DFT results

Within r²SCAN, PdY2Ge3 [P6/mmm] is found to have an electric field gradient V_zz at Pd of 3.35 ×10²¹ V/m², a quadrupole asymmetry parameter for palladium of 0.00, an unsigned quadrupole coupling constant (QCC) of Pd of 53.4 MHz, a maximum palladium nuclear quadrupole resonance (NQR) frequency of 16.0 MHz, an electric field gradient V_zz at Ge of 6.70 ×10²¹ V/m² and a quadrupole asymmetry parameter for germanium of 0.27.